Calculated properties

r²SCAN run on underdense amorphous InGaZnO4 of density 5.53 g/cm³, H atom (neighbours Zn at 1.78 Å (which has 4 O), Zn at 1.80 Å (4 O); nearest O at 2.46 and 2.51 Å) with the most spin in its sphere at interstitial H (charge 0; as H on metal; nearest metals Zn at 1.8 Å, Zn at 1.8 Å, Zn at 2.5 Å, Zn at 2.6 Å and Ga at 2.8 Å) (remark: a learned potential made the glass; the structure isn't a minimum in HSE06; this form is never the stable one in HSE06) finished: s contribution to the local spin moment in the PAW sphere = 0.192 electrons